Task: estimate the r2SCAN meta-GGA result for TiVIr₂ (space group Cmcm).
Answer: minimum V–V interatomic distance 2.54 Å, minimum vanadium–iridium bond distance d_min 2.58 Å and minimum titanium–iridium bond distance d_min 2.61 Å

Task: estimate the r2SCAN meta-GGA result for Nb₄Mn₂In₅ (space group P2/m).
Answer: minimum niobium–manganese bond distance d_min 2.50 Å, minimum manganese–indium bond distance d_min 2.77 Å and minimum In–In interatomic distance 2.93 Å

Q: What does r2SCAN meta-GGA give for Y6CoRh5 (space group Cmmm)?
A: The minimum yttrium–cobalt bond distance d_min is 2.95 Å and the minimum yttrium–rhodium bond distance d_min is 2.95 Å.

Task: estimate the r2SCAN meta-GGA result for Ce₃Pr₂TbN₆ (space group C2/m).
Answer: minimum cerium–nitrogen bond distance d_min 2.47 Å, minimum terbium–nitrogen bond distance d_min 2.52 Å and minimum praseodymium–nitrogen bond distance d_min 2.60 Å